DFT results

Task: estimate the r2SCAN result for CsLaSSe in R3m.
Answer: volume 35 Å³/atom

Task: estimate the r2SCAN result for YGeNO2 in Imma.
Answer: formation energy -2.0 eV/atom

Q: What does vdW-DF-C09 give for K3Cd2Cl7 in I4/mmm?
A: The volume is 27 Å³/atom.

Task: estimate the LAK result for Zn2Ge2Bi3As in C2 (on the lattice of Zn2Sn2Bi3As).
Answer: density of states within about 0.2 eV of the Fermi level 0.056 states/eV per atom

Task: estimate the PBEsol+DMFT result for Mn3MoCo4 in I4/mmm.
Answer: largest lasting moment of a d shell in the paramagnet 1.476 μB, largest instantaneous moment of a d shell 2.499 μB and mass enhancement of the quasiparticles 2.400

Task: estimate the HSE06 result for Cu4Hg2SiGeS8 in Pm.
Answer: formation energy -0.5 eV/atom

Task: estimate the PBEsol result for Rb2LiAlF6 in P-3m1 (-2% biaxial strain in the (11-20) plane).
Answer: lowest optical phonon at the zone centre (negative if imaginary) 45.49 cm⁻¹

Q: What does PBEsol give for Zr5C2N3 in P-6m2?
A: The formation energy is -1.0 eV/atom.

Measurements on unstrained AgAlTe2 (chalcopyrite, I-42d) find a = 6.309, c = 11.85 Å (298 K).
Q: What does r2SCAN give for AgAlTe2 in I-42d (+0.8% uniaxial strain along [110])?
A: The lattice constant a is 6.401 Å, the lattice constant c is 12.03 Å, the density is 5.256 g/cm³, the mean distance to the nearest neighbour is 2.676 Å, the shortest distance from Te to its first shell of neighbours is 2.634 Å and the longest distance from Te to its first shell of neighbours is 2.806 Å.

Task: estimate the PBEsol result for zinc-blende gallium antimonide in F-43m (+3.6% shear strain between [001] and [110]).
Answer: lowest optical phonon at the zone centre (negative if imaginary) 216.3 cm⁻¹

Task: estimate the HSE06 result for LiICl2 in P63/mmc.
Answer: calculated smallest direct gap 1.925 eV and hole mass (harmonic mean over directions) 0.926 m_e

Q: What does MACE-MPA-0 (machine-learned potential) give for LiRh2NiC in P4/mmm (on the lattice of MgRh2NiC)?
A: The lowest optical phonon at the zone centre (negative if imaginary) is 79.38 cm⁻¹.

Task: estimate the r2SCAN+rVV10 result for LiRbTe in F-43m.
Answer: volume 39 Å³/atom

Task: estimate the r2SCAN result for BaSrSe2O8 in P-3m1.
Answer: highest zone-centre vibration of the computed cell 919.1 cm⁻¹

Q: What does HISS give for Be5Hf in P6/mmm?
A: The calculated band gap is 0.0 eV.

Q: What does r2SCAN give for Ag2HgSiSe3Te in Cm (+1.5% biaxial strain in the (001) plane)?
A: The longest distance from Se to its first shell of neighbours is 2.804 Å and the strain normal to the (001) plane is -2.074 %.

Task: estimate the PBEsol result for CuIn3P2Te2 in P-4m2.
Answer: shear modulus (Hill average) 25.09 GPa, Young's modulus (Hill average) 65.76 GPa, elastic constant C11 95.77 GPa, elastic constant C12 31.41 GPa, elastic constant C13 46.75 GPa and elastic constant C33 79.77 GPa

Task: estimate the PET-OMAD-S (machine-learned potential) result for Na2BaP2 in I4/mmm.
Answer: elastic constant C44 26.27 GPa, Poisson's ratio (Hill average) 0.205, longitudinal speed of sound in a polycrystal 4.455 km/s, transverse speed of sound in a polycrystal 2.712 km/s and elastic Debye temperature 307.8 K

Task: estimate the PBEsol result for PtPd6Ag in Fm-3m.
Answer: volume 15 Å³/atom

Task: estimate the PET-OMAD-S (machine-learned potential) result for orthorhombic magnesium silicon nitride in Pna21.
Answer: volume 11 Å³/atom

Task: estimate the PBEsol result for LaScCu2O2Te2 in P4mm (on the lattice of LuScCu2O2Te2) (remark: without LO-TO splitting).
Answer: highest zone-center phonon frequency 493 cm-1

Task: estimate the PBEsol+D3(BJ) result for InAuI2 in C2/m.
Answer: lowest optical phonon at the zone centre (negative if imaginary) 28.21 cm⁻¹

Q: What does LDA give for Y4Sb2S3 in P-3m1 (remark: doubtful: it includes the strain energy of another functional's geometry)?
A: The formation energy is -1.7 eV/atom.

Task: estimate the PBEsol result for WTiSi2 in P21/m.
Answer: density of states within about 0.2 eV of the Fermi level 0.524 states/eV per atom, shear modulus (Hill average) 104.8 GPa, Young's modulus (Hill average) 267.1 GPa, Poisson's ratio (Hill average) 0.274, longitudinal speed of sound in a polycrystal 6.329 km/s and transverse speed of sound in a polycrystal 3.533 km/s